Computed values

1. AlH3(N(CH3)3) adsorbed on Al/Ir-terminated IrAl(110) precovered with 3.9 Al per nm², surface cell area 1.02 nm²: rev-vdW-DF2 (remark: the surface itself rearranges) shortest Al–Ir bond length between adsorbate and surface 2.52 Å, shortest adsorbate-surface Al-Al bond length 2.73 Å, shortest H–Al bond length between adsorbate and surface 1.67 Å, d(Al–N) in the adsorbate 2.11 Å, max. C-N bond length (adsorbate) 1.49 Å, max. Al-H bond length (adsorbate) 1.89 Å